First-principles data

formula  space group  system  method  result
tetragonal Mg2TiSn intermetallic  P4/mmm  neutral N_i defect, 32 atoms per supercell, pure elements as reference  MACE-MPA-0 (machine-learned potential)  E_f -2.5 eV
hexagonal AgAuAl2O4 (silver gold aluminum oxide)  P-6m2  -  DFT-HSE06  formation enthalpy -2.0 eV/atom